First-principles data

pristine Cu(111) surface, reaction Co(C5H5)(CO)* → Co(C5H5)* + CO* (further dissociation; following CoCp(CO)2 → Co(C5H5)(CO)* + CO*; the grafted Co is bonded to three Cu of the surface), 0.88 nm² cell by r²SCAN+rVV10 => Bader charge of the reacting Co atom at the transition state 0.52 e, Bader charge of the reacting C atom at the transition state 0.75 e